First-principles data

When La₂LuAlO₆ (space group C2/m) is calculated with SevenNet-0 (machine-learned potential), the average volume per atom is 12.9 Å³ per atom.
When LaInNi₂O₆ (space group R3) is calculated with WC (remark: doubtful: it includes the strain energy of another functional's geometry), the formation energy is -1.66 eV atom⁻¹.
We ran PET-MAD-S 1.6 (machine-learned potential) on In₈As₅Sb₃ (space group Pm) (remark: without LO-TO splitting) and found that its highest Γ-point phonon frequency is 214 cm-1.
When PtCuOSe (space group R3m) ((101̄0) in-plane biaxial strain of -1.5%) is calculated with DFT-PBEsol, the average volume per atom is 14.0 Å³ per atom.
When Li₂PtPdZn₄ (space group R3̄m) (uniaxially strained by -3% along [112̄0]) is calculated with MACE-MPA-0 (machine-learned potential), the strain energy per atom is 0.264 meV per atom and the axial stress under uniaxial loading (tensile positive) is 0.268 GPa.
When CoPtNi (space group Imm2) ((001) in-plane biaxial strain of -1%) is calculated with EAM (force field), the strain energy per atom is 2.052 meV per atom and the average in-plane stress (tensile positive) is -2.737 GPa.
We ran DFT-PBE on Li2TaNbO6 (space group R3) (+1.5% shear strain between [11-20] and [0001]) and found that its directional harmonic mean hole mass ⟨1/m_h*⟩⁻¹ is 1.973 mₑ, its strain energy per atom is 0.490 meV per atom and its shear stress σ_s is 0.967 GPa.
We ran SevenNet-0 (machine-learned potential) on HgCdSTe (space group R3m) (remark: without LO-TO splitting) and found that its highest Γ-point phonon frequency is 227 cm-1.
We ran DFT-PBEsol on GeSi₅ (space group P3m1) ((0001) in-plane biaxial strain of +1.5%) and found that its unit-cell parameter a is 3.926 Å, its unit cell dimension c is 9.408 Å, its calculated density is 2.817 g/cm3, its mean distance to the closest neighbouring atom is 2.368 Å, its shortest bond length from Ge to its first coordination sphere is 2.403 Å and its distance from Ge to its farthest first-shell neighbor is 2.404 Å.
When TiFe6Si6 (space group P6/mmm) is calculated with DFT-PBE, the formation energy is -0.45 eV atom⁻¹.
We ran DFT-PBE on SnGe2Si (space group Cm) (Cm order with 62% unlike pairs) and found that its formation energy is 0.07 eV atom⁻¹.
When HfWO₅ (space group Pmn2₁) ((010) in-plane biaxial strain of +1%) is calculated with DFT-PBE, the distance from Hf to its farthest first-shell neighbor is 2.179 Å and the strain along the (010) plane normal is -0.504 %.
When CdZn₄S₅ (space group R3m) ((101̄0) in-plane biaxial strain of +1.2%) is calculated with DFT-PBEsol, the directional harmonic mean hole mass ⟨1/m_h*⟩⁻¹ is 0.506 mₑ, the strain energy per atom is 2.025 meV per atom and the average in-plane stress (tensile positive) is 1.487 GPa.
We ran PET-OMAD-S (machine-learned potential) on Ga₃B₂As₄Sb (space group R3m) ((0001) in-plane biaxial strain of -1%) and found that its strain energy per atom is 1.830 meV per atom and its average in-plane stress (tensile positive) is -1.461 GPa.
We ran PBE+D3(BJ) on InSbCl₃I₃ (space group P3) (lattice parameters set to BiSbCl₃I₃ values) (remark: doubtful) and found that its electron effective mass is 0.83 mₑ.
Measurements on HoN (Fm-3m) find an ordered moment of 8.9 μB (rock salt, for Ho). When B1 HoN is calculated with WC, the Fermi-surface average of v_F is 0.877 10⁵ m/s and the max. atomic spin moment m_s is 3.977 μ_B.
We ran PET-OMat-S+D3(BJ) (machine-learned potential) on Cd₂SSe (space group P3m1) ((0001) in-plane biaxial strain of -0.5%) and found that its average volume per atom is 26.8 Å³ per atom.
We ran DFT-r2SCAN on In₂AlSb₂As (space group P3m1) ((0001) in-plane biaxial strain of +1.2%) and found that its softest optical mode frequency at q = 0 (negative if unstable) is 34.57 cm-1.
When LaYO₃ (space group P3m1) ((101̄0) in-plane biaxial strain of +1.5%) is calculated with MACE-MPA-0 (machine-learned potential), the strain energy per atom is 0.735 meV per atom and the average in-plane stress (tensile positive) is 0.682 GPa.
When Hf₆TaB₇ (space group C2/m) is calculated with RPBE, the calculated band gap is 0.00 eV.
We ran HSE06@PBE on nitratine (NaNO3) (space group R-3c) (at 6 GPa) and found that its calculated minimum direct energy gap is 5.580 eV.
We ran vdW-DF-cx on YSc6InN8 (space group Cmmm) (+3% biaxial strain in the (001) plane) and found that its electron effective mass is 0.26 mₑ.
We ran DFT-PBE on LaFe2P2 (space group I4/mmm) and found that its DOS near E_F (about ±0.2 eV) is 0.733 states/eV per atom.
Measurements on Sn3N4 (γ, spinel, Fd-3m) find a band gap of 1.6 eV (direct, approximate). When β-Sn3N4 (space group P63/m) is calculated with SCAN, the calculated minimum direct energy gap is 0.579 eV.